We ran r2SCAN on r2SCAN+rVV10 geometries on intact adsorbed MeSH on bare monoclinic ZrO2(-111) (coverage 0.75 per nm²) (remark: at best metastable, as a reacted form is lower) and found that its shift of the vacuum level by the adsorbate (relative to the adsorbate-free surface) is -0.26 eV.

When a Cu-for-Y substitution (Cu_Y) in C-type yttrium oxide (Y site type: 6 × O at mean 2.28 Å, spin polarization 1 μB at q = +1 and 2 μB at q = 0, metastable minimum used for q = 0) is calculated with r2SCAN (remark: a lower electronic state was found; such values missed their lab check), the relaxation energy (charge 0, from the geometry of charge +1) is 1.40 eV.

When the reaction 1/2 F2(g) → F(surface) on Si(111), with one F on each top Si atom, after adsorbing 5.2 F per nm² (1.15 nm² cell) is calculated with rev-vdW-DF2//r2SCAN+rVV10 (remark: r2SCAN+rVV10 missed its lab check on metals; a rebuilt layer, which a real surface needn't reach), the mean reaction energy (from zero up to this coverage) is -3.71 eV and the mean reaction energy (from 3.5 per nm² up to this coverage) is -3.88 eV.

We ran r2SCAN molecular dynamics on a primary Ga recoil in gallium phosphide in No. 216 (144-atom simulation box at 0 K, 4 bonded P neighbours, impulse along [0.34 0.92 -1] at 49° to the direction towards one of them, Ga atom 3.7 Å forward along the recoil axis and 1.0 Å off it) (remark: not checked against measurements; from the kinematics of one head-on collision with a free atom) and found that its minimum Xe ion energy to give the threshold recoil (for any lasting damage) is 12.6 eV and its minimum electron energy to give the threshold recoil (for any lasting damage) is 284 keV.

We ran r2SCAN on HSE06 geometries on the F-F pair (F_O–F_O) in theta-alumina (charge -1, spin 1/2, on the O site with 3 Al at a mean 1.83 Å and the O site with 3 Al at a mean 1.79 Å, about C1 symmetry, nucleus: Al with 5 O at 1.88 to 2.04 Å, 2.86 Å from the atom with the most spin) and found that its quadrupole coupling eQVzz/h of ²⁷Al is -5.00 MHz and its net spin on the atom (in its Voronoi cell) is 0.243 electrons.

When a Zn atom (neighbours O at 1.95, 1.96, 2.00 and 2.05 Å; nearest metal Zn at 3.04 Å) in Ga-Zn-O in the amorphous phase (Ga:Zn at. ratio 1:1) (quenched sample no. 5, free of defects) is calculated with r2SCAN ΔSCF (remark: not checked against measurements; a learned potential made the glass), the core-level Zn 2p binding-energy shift (relative to its element's mean in the defect-free film) is -0.10 eV.

When the reaction AlCl3 → AlCl2* + Cl* (dissociative adsorption) on bare wurtzite ZnO(10-10) (simulation box cross-sectional area: 1.34 nm2) is calculated with RPBE//r2SCAN+rVV10 (remark: r2SCAN+rVV10 missed its lab check on barriers), the activation barrier (from the adsorbed state) is 0.19 eV, the transition-state energy (relative to the separated reactants) is -1.95 eV and the reverse barrier is 0.31 eV.

When interfacial Cu replacing Al in the CSL-matched Al3Sc/3C-SiC (111)/(111) interface with Si-terminated 3C-SiC (areal solute density 1/1.16 nm⁻², commensurate 4:13 surface cells, θ = 13.9°, ε(SiC) = 4.1%, 4.1%) is calculated with RPBE (remark: the same calculation in r2SCAN missed its lab check; an idealized interface, with no sites tried inside the SiC; the conductor would break within itself first), the Rice-Wang change in the work of separation per solute atom (negative if embrittling) (solute on the Al3Sc fracture surface) is 0.42 eV.